| Compound | Case | Functional | Remark | Result |
|---|---|---|---|---|
| amorphous oxide of Ga and Zn in the atomic ratio 1:1 | O atom (bonded to 2 Ga and 1 Zn; 2.93 Å from the defect) at an O vacancy (charge 0; the missing O was bonded to 2 Ga and 1 Zn; nearest metals Ga at 1.2 Å, Ga at 1.7 Å, Zn at 2.7 Å, Ga at 3.1 Å and Zn at 3.3 Å) | HSE06 on r2SCAN geometries | such values missed their lab check; a learned potential made the glass; the sign means little, as η is near 1 | quadrupole coupling C_Q of ¹⁷O -4.71 MHz |
| amorphous oxide of In and Ga in the atomic ratio 2:1 | O atom (bonded to 1 In and 2 Ga; 2.69 Å from the defect) at interstitial H (charge +1; as a hydroxyl; nearest metals Ga at 2.4 Å, Ga at 2.4 Å, Ga at 2.4 Å, In at 2.8 Å and In at 2.9 Å) | LAK on r2SCAN geometries | such values missed their lab check; a learned potential made the glass | quadrupole coupling C_Q of ¹⁷O 4.15 MHz |
| a-In–Ga–Zn–O with cation ratio In:Ga:Zn = 1:4:1 | O atom (bonded to 3 Ga at 1.83 to 1.90 Å), quenched, defect-free, sample ID 4 | r2SCAN meta-GGA | such values missed their lab check; a learned potential made the glass | quadrupole coupling C_Q of ¹⁷O 5.83 MHz; field-gradient asymmetry η 0.37 |
| amorphous oxide of In and Zn in the atomic ratio 2:1 | O atom (bonded to 2 In and 2 Zn; 3.69 Å from the defect) at interstitial H (charge -1; as H on metal; nearest metals In at 1.7 Å, Zn at 1.8 Å, In at 2.1 Å, In at 3.3 Å and In at 3.4 Å) | HSE06 on r2SCAN geometries | such values missed their lab check; a learned potential made the glass; usually not the lowest form at this charge | quadrupole coupling C_Q of ¹⁷O 2.19 MHz |
| amorphous In-Ga-Zn oxide (In:Ga:Zn = 5:1:6) | O atom (bonded to 1 In, 1 Ga and 2 Zn; 2.90 Å from the defect) at interstitial H (charge -1; as H on metal; nearest metals In at 1.8 Å, Ga at 2.2 Å, Zn at 2.6 Å, Zn at 2.7 Å and Ga at 2.9 Å) | HSE06 on r2SCAN geometries | such values missed their lab check; a learned potential made the glass; usually not the lowest form at this charge | quadrupole coupling C_Q of ¹⁷O -1.90 MHz |
| a-In–Ga–Zn–O with cation ratio In:Ga:Zn = 4:2:3 | O atom (bonded to 3 In and 1 Zn; 3.06 Å from the defect) at an O vacancy (charge 0; the missing O was bonded to 2 In and 2 Zn; nearest metals Zn at 1.8 Å, In at 1.9 Å, Zn at 2.1 Å, In at 2.4 Å and Ga at 3.4 Å) | HSE06 on r2SCAN geometries | such values missed their lab check; a learned potential made the glass | quadrupole coupling C_Q of ¹⁷O 4.95 MHz |
| Ga2O3 in the amorphous state | O atom (bonded to 3 Ga; 3.75 Å from the defect) at an O vacancy (charge 0; the missing O was bonded to 3 Ga; nearest metals Ga at 1.4 Å, Ga at 1.5 Å, Ga at 2.3 Å, Ga at 3.3 Å and Ga at 3.3 Å) | HSE06 on r2SCAN geometries | such values missed their lab check; a learned potential made the glass | quadrupole coupling C_Q of ¹⁷O 4.26 MHz |
| amorphous oxide of In and Zn in the atomic ratio 1:2 | O atom (bonded to 2 In and 2 Zn at 1.97 to 2.25 Å), quenched, defect-free, sample ID 5 | HSE06 on r2SCAN geometries | such values missed their lab check; a learned potential made the glass | quadrupole coupling C_Q of ¹⁷O 1.87 MHz |
| amorphous In-Ga-Zn oxide (In:Ga:Zn = 2:1:1) | O atom (bonded to 1 In, 1 Ga and 2 Zn; 3.67 Å from the defect) at an O vacancy with one H 3.1 Å away (charge -1; as H on metal; the missing O was bonded to 1 Ga and 2 Zn; the metals nearest to the vacant site are Zn at 1.6 Å, Ga at 1.6 Å, Zn at 2.2 Å, Zn at 2.6 Å and In at 3.3 Å) | HSE06 on r2SCAN geometries | such values missed their lab check; a learned potential made the glass; the structure isn't a minimum in HSE06; it may ionize in a larger cell; metals trap two of the electrons, and in HSE06 such forms are almost never as stable as charge +1 | quadrupole coupling C_Q of ¹⁷O -3.68 MHz |
| amorphous oxide of In and Ga in the atomic ratio 1:2 | O atom (bonded to 2 In and 1 Ga; to 2 In and 2 Ga without the defect; 2.67 Å from the defect) at interstitial H (charge +1; as a hydroxyl; nearest metals Ga at 2.4 Å, In at 2.6 Å, In at 2.7 Å, In at 2.9 Å and Ga at 3.1 Å) | r2SCAN meta-GGA | such values missed their lab check; a learned potential made the glass | quadrupole coupling C_Q of ¹⁷O 4.92 MHz; field-gradient asymmetry η 0.14 |
| amorphous oxide of In and Zn in the atomic ratio 1:3 | O atom (bonded to 1 In and 3 Zn; to 4 Zn without the defect; 2.43 Å from the defect) at an O vacancy (charge +2; the missing O was bonded to 2 In and 1 Zn; nearest metals In at 2.4 Å, In at 2.4 Å, Zn at 2.7 Å, Zn at 3.0 Å and Zn at 3.4 Å) | HSE06 on r2SCAN geometries | such values missed their lab check; a learned potential made the glass | quadrupole coupling C_Q of ¹⁷O -2.49 MHz |
| a-In–Ga–Zn–O with cation ratio In:Ga:Zn = 3:2:1 | O atom (bonded to 3 In; 2.97 Å from the defect) at an O vacancy (charge +2; the missing O was bonded to 3 In and 1 Zn; nearest metals In at 2.3 Å, In at 2.3 Å, Zn at 2.5 Å, In at 2.5 Å and Ga at 3.4 Å) | r2SCAN meta-GGA | such values missed their lab check; a learned potential made the glass; includes a lasting rearrangement of the glass; the sign means little, as η is near 1 | quadrupole coupling C_Q of ¹⁷O -3.99 MHz; field-gradient asymmetry η 0.95 |